First-principles data

LDA run on Hf6Se3Te [Amm2, No. 38] (remark: doubtful: it includes the strain energy of another functional's geometry) finished: formation energy = -0.90 eV per atom
PET-OMAD-S+D3(BJ) (machine-learned potential) run on La3ScS6 [P3m1] finished: formation energy = -2.01 eV per atom
LDA run on C4Hf3Mo [Pmmm, No. 47] (remark: doubtful: it includes the strain energy of another functional's geometry) finished: formation energy = -0.73 eV per atom
r2SCAN-L run on NiSi2Ti2 [P4/mbm, No. 127] finished: formation energy = -0.69 eV per atom